First-principles data

Be3Zn3SeTe5 (P3m1, trigonal)
functional: HSE
computed max. energy gap near E_F: 1.938 eV
computed gap between the highest occupied and lowest unoccupied levels: 1.938 eV

La6SbBi5 (C2/m), As substituting for Bi (site 1 of 3), 1 in 15
functional: r²SCAN
energy of substitution: -0.81 eV

2H-molybdenum disulphide (P6_3/mmc, hexagonal), Ce on the Mo site (CeMo), 1 in every 8 substituted
functional: r2SCAN+D3(BJ)
remark: doubtful: the moment doesn't fit the electron count, so bands are partly filled on this k-mesh
computed max. energy gap near E_F: 0.223 eV
computed gap between the highest occupied and lowest unoccupied levels: 0.000 eV

Ag3CuI4 (I-42m, tetragonal)
functional: r²SCAN
unit-cell parameter a: 6.437 Å
cell parameter along the c axis: 12.82 Å

HCoOCl (P6_3mc, hexagonal), (11-20) surface, slab thickness = 8.2 Å
functional: SevenNet-0 (machine-learned potential)
surface energy per unit area: 0.29 J m-2

Zn3S2Te (Imm2)
functional: r2SCAN+SOC
remark: doubtful
m_h* (harmonic average over directions): 0.319 m_0

Ti2RuAl3 (P6_3/mmc, hexagonal), (10-10) surface, slab thickness = 13.2 Å
functional: vdW-DF3-opt2
remark: doubtful: it includes the strain energy of another functional's geometry
surface energy per unit area: 1.76 J m-2

YAu4 (C2/m, monoclinic), (001) surface, slab thickness = 9.4 Å
functional: rMS-RPBEl
work function φ: 4.65 eV